First-principles data

DLPNO-CCSD(T)/CBS//B3LYP-D4 plus ωB97M-V/SMD solvation gives the aqueous reaction HF + Si(NH2)3(CH2SiH3) → SiH3(CH3) + SiF(NH2)3 (undissociated molecules at 1 mol/L in pure water, no explicit solvent) (remark: checked against only a few measurements; the continuum hydrates HF too weakly) a Gibbs energy of reaction at 25 °C of -145.9 kJ/mol.
DLPNO-CCSD(T)/CBS//B3LYP-D4 plus ωB97M-V/SMD solvation gives the aqueous reaction H3PO4 + Sn(OH)2(CH3)(OSn(OH)3) → Sn(OH)3(OP(O)(OH)2) + Sn(OH)3(CH3) (undissociated molecules at 1 mol/L in pure water, no explicit solvent) (remark: checked against only a few measurements) a Gibbs energy of reaction at 25 °C of -6.1 kJ/mol.
DLPNO-CCSD(T)/CBS//B3LYP-D4 plus ωB97M-V/SMD solvation predicts that the aqueous reaction H2O + Ga(OH)2(PH2)(H2O) → PH3 + Ga(OH)3(H2O) (undissociated molecules at 1 mol/L in pure water, no explicit solvent) (remark: checked against only a few measurements) has a Gibbs energy of reaction at 25 °C of -17.9 kJ/mol.
ωB97M-V/SMD//B3LYP-D4 gives the conversion of CH3C(O)OOH and SiH2(OH)(AsH2) to CH3COOH and SiH2(OH)(OAsH2) in an aqueous medium (un-ionized molecules at 1 M in pure water, without explicit solvation) (remark: checked against only a few measurements) a Gibbs energy of reaction at 25 °C of -391.7 kJ/mol and an electronic energy of reaction of -398.3 kJ/mol.
LC-ωPBE-D3(BJ)/SMD//B3LYP-D4 gives the conversion of H2O2 and GeH3(OH) to H2O and GeH3(OOH) in an aqueous medium (un-ionized molecules at 1 M in pure water, without explicit solvation) (remark: checked against only a few measurements) a Gibbs energy of reaction at 25 °C of 9.0 kJ/mol.
LC-ωPBE-D3(BJ)/SMD//B3LYP-D4 predicts that the aqueous reaction H2O2 + H14OSi9 (SMILES O[Si]12[SiH2][SiH]3[SiH2][SiH]([SiH2][SiH]1[SiH2]3)[SiH2]2) → H2O + H14O2Si9 (SMILES O[Si]12O[SiH]3[SiH2][SiH]([SiH2][SiH]([SiH2]3)[SiH2]1)[SiH2]2) (un-ionized molecules at 1 M in pure water, without explicit solvation) (remark: checked against only a few measurements) has a Gibbs energy of reaction at 25 °C of -498.4 kJ/mol.
ωB97M-V/C-PCM//B3LYP-D4 predicts that the aqueous reaction CH3C(O)OOH + Si(GeH3)3(SiH2OH) → CH3COOH + Si(GeH3)3(OSiH2OH) (undissociated molecules at 1 mol/L in pure water, no explicit solvent) (remark: checked against only a few measurements) has a Gibbs energy of reaction at 25 °C of -505.3 kJ/mol.
DLPNO-CCSD(T)/CBS//B3LYP-D4 plus ωB97M-V/SMD solvation gives the conversion of SiHF2(GeH3) and H2O to SiF2(OH)(GeH3) and H2 in an aqueous medium (un-ionized molecules at 1 M in pure water, without explicit solvation) (remark: checked against only a few measurements) a Gibbs energy of reaction at 25 °C of -93.3 kJ/mol.
PBE0-D3(BJ)/SMD//B3LYP-D4 predicts that the conversion of H2O and SiH(SiH3)3 to Si(OH)(SiH3)3 and H2 in an aqueous medium (un-ionized molecules at 1 M in pure water, without explicit solvation) (remark: checked against only a few measurements) has a Gibbs energy of reaction at 25 °C of -27.4 kJ/mol.
PBE0-D3(BJ)/SMD//B3LYP-D4 predicts that the aqueous reaction Si(NH2)3(NHSi(OH)3) + H3PO4 → Si(NH2)3(OP(O)(OH)2) + Si(OH)3(NH2) (un-ionized molecules at 1 M in pure water, without explicit solvation) (remark: checked against only a few measurements) has a Gibbs energy of reaction at 25 °C of -71.5 kJ/mol.
r2SCAN-D4/SMD//B3LYP-D4 predicts that the conversion of HF and SiF3(NHSiH3) to SiF4 and SiH3(NH2) in an aqueous medium (un-ionized molecules at 1 M in pure water, without explicit solvation) (remark: checked against only a few measurements; the continuum hydrates HF too weakly) has a Gibbs energy of reaction at 25 °C of -49.1 kJ/mol.
PBE0-D3(BJ)/SMD//B3LYP-D4 predicts that the aqueous-phase reaction between Si(OH)3(NHCH3) and H3PO4 giving Si(OH)3(OP(O)(OH)2) and CH3(NH2) (un-ionized molecules at 1 M in pure water, without explicit solvation) (remark: checked against only a few measurements) has a Gibbs energy of reaction at 25 °C of -42.0 kJ/mol.
PBE0-D3(BJ)/SMD//B3LYP-D4 gives the aqueous reaction HF + GeCl(OH)2(OGeH3) → GeH3(OH) + GeFCl(OH)2 (undissociated molecules at 1 mol/L in pure water, no explicit solvent) (remark: checked against only a few measurements; the continuum hydrates HF too weakly) a Gibbs energy of reaction at 25 °C of -17.5 kJ/mol.
ωB97M-V/C-PCM//B3LYP-D4 predicts that the aqueous-phase reaction between SiF3(NH2) and H3PO4 giving SiF3(OP(O)(OH)2) and NH3 (un-ionized molecules at 1 M in pure water, without explicit solvation) (remark: checked against only a few measurements) has a Gibbs energy of reaction at 25 °C of -12.3 kJ/mol.
DLPNO-CCSD(T)/CBS//B3LYP-D4 plus ωB97M-V/SMD solvation predicts that the formation of AsCl(OH)2 and As(OH)3 from HCl and As(OH)2(OAs(OH)2) in an aqueous medium (un-ionized molecules at 1 M in pure water, without explicit solvation) (remark: checked against only a few measurements) has a Gibbs energy of reaction at 25 °C of -36.5 kJ/mol.
ωB97M-V/SMD//B3LYP-D4 gives the reaction of Si(OH)2(NH2)(N(SiH3)2) with H2O in water to form Si(OH)3(NH2) and SiH3(NHSiH3) (un-ionized molecules at 1 M in pure water, without explicit solvation) (remark: checked against only a few measurements) a Gibbs energy of reaction at 25 °C of -40.0 kJ/mol and an electronic energy of reaction of -19.4 kJ/mol.
ωB97M-V/C-PCM//B3LYP-D4 gives the conversion of HBr and GaCl2(SbH2)(H2O) to GaBrCl2(H2O) and SbH3 in an aqueous medium (un-ionized molecules at 1 M in pure water, without explicit solvation) (remark: checked against only a few measurements) a Gibbs energy of reaction at 25 °C of -52.0 kJ/mol.
ωB97M-V/SMD//B3LYP-D4 gives the aqueous-phase reaction of Si(OH)(CH3)3 with H3PO4 to form Si(CH3)3(OP(O)(OH)2) and H2O (un-ionized molecules at 1 M in pure water, without explicit solvation) (remark: checked against only a few measurements) a Gibbs energy of reaction at 25 °C of -9.9 kJ/mol and an electronic energy of reaction of -28.2 kJ/mol.
PBE0-D3(BJ)/SMD//B3LYP-D4 gives the conversion of H2O and Si(OH)2(NHSiH3)(CH2SiH3) to SiH3(NH2) and Si(OH)3(CH2SiH3) in an aqueous medium (un-ionized molecules at 1 M in pure water, without explicit solvation) (remark: checked against only a few measurements) a Gibbs energy of reaction at 25 °C of -34.0 kJ/mol.
LC-ωPBE-D3(BJ)/SMD//B3LYP-D4 predicts that the conversion of HF and Ga(OH)2(NH2)(H2O) to NH3 and GaF(OH)2(H2O) in an aqueous medium (un-ionized molecules at 1 M in pure water, without explicit solvation) (remark: checked against only a few measurements; the continuum hydrates HF too weakly) has a Gibbs energy of reaction at 25 °C of 3.2 kJ/mol.
PBE0-D3(BJ)/SMD//B3LYP-D4 predicts that the conversion of H2O and Ge(OH)3(SGeH3) to Ge(OH)4 and SH(GeH3) in an aqueous medium (un-ionized molecules at 1 M in pure water, without explicit solvation) (remark: checked against only a few measurements) has a Gibbs energy of reaction at 25 °C of 8.8 kJ/mol.
DLPNO-CCSD(T)/CBS//B3LYP-D4 plus ωB97M-V/SMD solvation predicts that the aqueous reaction H2O2 + GeH2(SiH3)2 → GeH2(OOH)(SiH3) + SiH4 (undissociated molecules at 1 mol/L in pure water, no explicit solvent) (remark: checked against only a few measurements) has a Gibbs energy of reaction at 25 °C of 7.7 kJ/mol.
ωB97M-V/SMD//B3LYP-D4 gives the formation of InCl(OH)2(H2O) and Sn(OH)4 from HCl and Sn(OH)3(OIn(OH)2(H2O)) in an aqueous medium (un-ionized molecules at 1 M in pure water, without explicit solvation) (remark: checked against only a few measurements) a Gibbs energy of reaction at 25 °C of -90.9 kJ/mol and an electronic energy of reaction of -72.3 kJ/mol.
PBE0-D3(BJ)/SMD//B3LYP-D4 predicts that the aqueous-phase reaction between SiH(NH2)2(NHSiH3) and H3PO4 giving P(O)(OH)2(OSiH(NH2)2) and SiH3(NH2) (un-ionized molecules at 1 M in pure water, without explicit solvation) (remark: checked against only a few measurements) has a Gibbs energy of reaction at 25 °C of -60.4 kJ/mol.